Simulation summary

formula  space group  method  atomic volume [Å³/atom]
MgMo<sub>2</sub>Pt<sub>3</sub> intermetallic  No. 123  HSE06  15.1
tin indium selenide SnIn<sub>4</sub>Se<sub>7</sub>  No. 164  r²SCAN+rVV10  25.6
ordered Ta<sub>1.5</sub>Nb<sub>0.5</sub>W  No. 123  PBEsol  16.9
copper zinc oxide Cu<sub>2</sub>Zn<sub>3</sub>O<sub>5</sub>  No. 160  HSE06  11.7